Calculated properties

At the LAK on r²SCAN geometries level, an O atom (bonded to 3 In and 1 Zn; 2.81 Å from the defect) at an O vacancy holding two H (charge 0; as two H on metals; the missing O was bonded to 2 In and 2 Zn; nearest metals Zn at 1.9 Å, In at 2.2 Å, Zn at 2.5 Å, In at 2.5 Å and Zn at 3.0 Å) in amorphous InGaZnO_x (In/Ga/Zn molar ratio 3/1/1) (remark: such values missed their lab check; a learned potential made the glass) shows a nuclear quadrupole coupling constant C_Q of ¹⁷O of 2.92 MHz.
According to rev-vdW-DF2, an ordered monolayer of the amine C18H39N (R-NH2 → RNH2*, R = octadecyl) on pristine (100) face of TiN (4.48 molecules per nm², 2 per cell) has a number of gauche torsions along the tails, Ng of 0 per cell, an average number of bonds to the surface of 1 per molecule and an average adsorbate–substrate bond length d(N–Ti) of 2.35 angstrom.
At the RPBE level, P segregated to the coincidence interface between Ru(0001) and O-terminated alpha-quartz SiO2(0001) (one solute atom per 0.82 nm², matched at 13:4 surface cells, rotated by 13.9°, SiO2 strained by -0.9% and -0.9%) (remark: not checked against measurements; an idealized interface, with no sites tried inside the SiO2) shows a min E_seg vs. substitutional solute in bulk Ru (E_seg < 0: segregation favored) of -1.85 eV.
According to PBE0-D3(BJ), the gas-phase reaction Re(SiH3)(CO)5 → Re(CO)5 + SiH3 has a d(Re-Si) to the leaving ligand in the reactant of 2.578 angstrom, a total Wiberg-Mayer bond order to the leaving ligand of 0.50, a relaxed force constant of the cleaved bond, before cleavage of 134 N/m, an atoms-in-molecules (AIM) charge on the leaving ligand in the reactant of -0.04 e and an electronic dissociation energy with fragments kept at their geometries in the reactant of 295 kJ mol⁻¹.
At the DD-r²SCAN level, an Y–vacancy defect pair (Y_Al–Va_Al) in aluminum nitride (net spin 2 μB at charge -1 and 1 μB at charge -2, in a metastable form at charge -2) (remark: from an extrapolated curve; such barriers missed their lab check, and real ones can be far lower) shows a classical hole-capture energy barrier from the crossing of the configuration-coordinate curves, initial charge -2 of 2.10 eV.
According to r²SCAN on r²SCAN+rVV10 geometries, the reaction Si-Si + HF → Si-F + H-Si of one molecule with one Si-Si bond in amorphous Si40O70 (SiOₓ, x = 1.75) (at one 2.38 Å bond picked as typical, with the attacked Si bonded to 3 O and 1 Si, and the leaving Si to 3 O and 1 Si at angles of 109°, 110° and 117° to the bond) (remark: the same calculation in r2SCAN+rVV10 missed its lab check on reaction energies; the glass is a bond-switching model) has a ΔE_rxn (vs. free molecule + empty glass, negative = favourable) of -1.02 eV.
According to ωB97M-V/SMD//B3LYP-D4, the aqueous cleavage of the Si-O bond of Si(OH)2-O in the ring Si(OH)2O(Si(OH)2O)3 (a cluster model of SiO2) by HF with H3O⁺ (3 further explicit waters, etchant at 1 mol/L, its parts already together, associative path) (remark: this method missed its lab check) has a free energy of the product complex with respect to the isolated reactants at 25 °C of -4.3 kJ mol⁻¹.
According to LAK on r²SCAN geometries, an O atom (bonded to 2 In and 1 Zn; to 2 In and 2 Zn without the defect; 2.71 Å from the defect) at an O vacancy holding one H (charge +1; as H on metal; the missing O was bonded to 2 In and 2 Zn; nearest metals In at 2.0 Å, Zn at 2.2 Å, In at 2.3 Å, Zn at 2.6 Å and In at 3.4 Å) in amorphous InGaZnO_x (In/Ga/Zn molar ratio 4/2/3) (remark: such values missed their lab check; a learned potential made the glass) has a nuclear quadrupole coupling constant C_Q of ¹⁷O of 3.77 MHz.